Crystal & Symmetry & Case & Method & Result \\
\hline
Al9NiRu2Ta4 & P4mm, No. 99 & under biaxial strain of -3% in the (001) plane & HSE06 hybrid DFT & density of states within about 0.4 eV of the Fermi level 0.467 states/eV per atom; energy relative to the unstrained cell 16.25 meV/atom; mean in-plane stress, positive in tension -5.651 GPa \\
NbMo2PtSe8 & P2/m & - & DFT-LDA & density of states within about 0.4 eV of the Fermi level 0.652 states/eV per atom \\
Mn2NiPdAl4 & Pmmm & - & r2SCAN meta-GGA & density of states within about 0.4 eV of the Fermi level 0.437 states/eV per atom; spin polarisation near the Fermi level 1.82 %; largest spin moment on one atom 2.777 μB \\
SnZr3TaO10 & R3m, No. 160 & - & SCAN+rVV10 & density of states within about 0.4 eV of the Fermi level 0.131 states/eV per atom \\